Computed values

Calculations on gaseous ZnCl(acac) (name: (acetylacetonato)chlorozinc) with r2SCAN-D4//ωB97X-D3(BJ) (remark: not checked against measurements) yield a first vertical ionization energy of 8.95 eV, an adiabatic ionisation energy of 8.69 eV, a VEA of 0.32 eV, an adiabatic electron affinity of 0.72 eV and an anion VDE of 0.96 eV.

Calculations on the gas-phase dissociation ZnMeI → ZnI + CH3 with B2GP-PLYP-D3(BJ)//ωB97X-D3(BJ) (remark: not checked against measurements) yield a D_0 of 2.98 eV.

With HSE06 on r2SCAN geometries, we obtain for an O atom (bonded to 2 In and 2 Zn; 3.54 Å from the defect) at an O vacancy holding one H (charge +1; as H on metal; the missing O was bonded to 3 In; nearest metals In at 2.0 Å, In at 2.3 Å, In at 2.5 Å, Zn at 3.6 Å and In at 3.7 Å) in non-crystalline In–Ga–Zn oxide with [In]:[Ga]:[Zn] = 3:1:2 (remark: such values missed their lab check; a learned potential made the glass) an oxygen-17 quadrupolar coupling C_Q of 3.71 MHz.

With r2SCAN+rVV10, we obtain for the reaction H2(g) + CH3* → H* + CH4(g) (exchange with a surface group; the molecule's H atom bonds to the surface group's C atom, and the rest of the molecule stays on the surface) at a surface In atom on otherwise hydrogen-covered InN(0001) surface (3/4 ML H, with an H-terminated In neighbour, 1.30 nm² supercell) a q_B(reacting In, TS) of 1.52 e and a q_B(reacting C, TS) of -0.43 e.